Computed values

MoNi2Cu intermetallic in P4/mmm, #123, in the unit cell of MoPt2Cu by WC -> density of states within about 0.2 eV of the Fermi level 0.802 states/eV per atom
A15 Cr3Ge, -2% (001) biaxial strain by DFT (PBEsol) -> density of states within about 0.2 eV of the Fermi level 0.723 states/eV per atom, energy relative to the unstrained cell 16.27 meV/atom, mean in-plane stress, positive in tension -11.70 GPa